Simulation summary

formula	space group	system	method	remark	result
Ta2NbMo5	I4/mmm	-	HSE12s	-	density of states within about 0.2 eV of the Fermi level 0.449 states/eV per atom
Rh6SnPb	Cmmm	-	HSE06	-	bulk modulus 220 GPa
Cu₇In₆(101̄1) slab	R3̄m	4.4 Å thick film	HSEsol	doubtful: it includes the strain energy of another functional's geometry	surface energy 0.95 J/m2
Pb₄CdS₅(110) slab	I4	19.4 Å thick film	HISS	-	electron affinity 3.05 eV
Ti₆Nb₃Fe₂Co	Cmmm	-	PET-OMat-S (machine-learned potential)	-	shear modulus (Hill average) 49.89 GPa; Young's modulus (Hill average) 134.6 GPa; highest zone-centre vibration of the computed cell 278.7 cm⁻¹; energy of mixing from Ti2NbCo and Ti2NbFe in the P4/mmm structure 3.762 meV/atom; Poisson's ratio (Hill average) 0.349; longitudinal speed of sound in a polycrystal 5.691 km/s
Cu2SiS3	Cmc21	(110) surface, 5.4 Å film	r²SCAN	-	ionization potential 5.51 eV
TiTa₂NbC₄	P4/mmm	neutral Nb-on-Ta antisite defect, cell size N_atoms = 32	rMS-RPBEl	-	density of states within about 0.4 eV of the Fermi level 0.314 states/eV per atom
LaCu2P2	-	(10-11) film, about 12 Å thick (on the ordered crystal's own axes), with Hf for the outermost La	r²SCAN	-	work function 5.01 eV
Al2Te2BrI	Cm	As substituting for Te (site 1 of 2), 1 in 12	rVV10	-	substitution energy 1.35 eV
MnRuRh₂Ga₂	Cm	-	SevenNet-l3i5 (machine-learned potential)	-	volume 13.9 Å³/atom
Rb₂MgCdF₆	P4/mmm	Br dopant on a F site (next to 2 Cd), sublattice concentration 1/18	PBEsol	-	calculated widest gap near the Fermi level 4.080 eV; calculated gap between filled and empty levels 4.080 eV
RuAl₂	Fddd	Cl dopant on a Ru site, sublattice concentration 1/8	PBEsol	doubtful: the moment doesn't fit the electron count, so bands are partly filled on this k-mesh	net spin moment of the cell 0.616 μB; largest spin moment on one atom 0.058 μB
ZrHgS2	C2/c	(100) surface, 6.2 Å film	BLYP	-	ionization potential 5.06 eV
NbSn₂PtS₈	P2/m	2D slab, 2 layers thick	rVV10	doubtful	work function 5.76 eV
Ca₂Pt₂In(100) slab	C2/c	19.3 Å thick film	r²SCAN	-	density of states within about 0.2 eV of the Fermi level 0.413 states/eV per atom
GdSF (gadolinium fluorosulfide)	P4/nmm	-	r2SCAN-L	-	largest spin moment on one atom 6.749 μB
HgGeSe(100) slab	P2₁/m	7.9 Å thick film	HSE06	-	calculated band gap 0.99 eV
Ta₄VMo	I4/mmm	-	MACE-MPA-0 (machine-learned potential)	-	bulk modulus 218 GPa
MgZnS₂(112̄0) slab	P3m1	5.8 Å thick film	HSE06	-	ionization potential 6.89 eV
Y₂FeZnC	P4/mmm	Cu dopant on a Fe site, sublattice concentration 1/6	WC	-	density of states within about 0.4 eV of the Fermi level 0.562 states/eV per atom
La2Pd3Zn4Al	P-4m2	neutral Pd vacancy (5-fold site), 30-atom cell, from the pure elements	vdW-DF3-opt2	doubtful: it includes the strain energy of another functional's geometry	formation energy 1.62 eV
TiFe₂Al₅	I4/mmm	Ga dopant on an Al site (13-fold site), sublattice concentration 1/20	HSE06	doubtful: the cells may differ in a second way, such as a distortion that only some of them made, so their differences needn't come from the stated change	substitution energy 0.07 eV
In₃Ga₂P₃Sb₂(010) slab	Cm	8.4 Å thick film	r²SCAN	-	calculated band gap 1.32 eV
BaPd₂SnSb(100) slab	P4/nmm	9.3 Å thick film	HSE06	-	calculated band gap 0.00 eV
YSc₂Al	P4mm	-	WC	doubtful: it includes the strain energy of another functional's geometry	formation energy -0.19 eV/atom
AgCuGa₄	P4/mmm	Pb dopant on an Ag site, sublattice concentration 1/4	r²SCAN	-	density of states within about 0.4 eV of the Fermi level 0.281 states/eV per atom
Ag₂CdSiS₃Se	Cm	-	PBEsol	-	hole mass (harmonic mean over directions) 1.010 m_e; shear modulus (Hill average) 17.50 GPa; Young's modulus (Hill average) 48.08 GPa; Poisson's ratio (Hill average) 0.374; longitudinal speed of sound in a polycrystal 4.191 km/s
CrSi2	Fddd	neutral Cr vacancy, 36-atom cell	N12	-	calculated gap between filled and empty levels 0.000 eV
gamma-indium monoselenide	-	Ir dopant on an In site (site 2 of 2), sublattice concentration 1/14	r²SCAN	doubtful: it includes the strain energy of another functional's geometry	substitution energy 2.97 eV
IrCo₄Ag₃(112̄0) slab	P3m1	5.3 Å thick film	r²SCAN	-	work function 4.44 eV
LiCdInSe₃(010) slab	Cm	10.5 Å thick film	HSE06	-	ionization potential 6.43 eV
Sr₅Al₆	P6̄m2	Ba dopant on a Sr site (14-fold site), sublattice concentration 1/20	HSE06	doubtful: it includes the strain energy of another functional's geometry	substitution energy 0.03 eV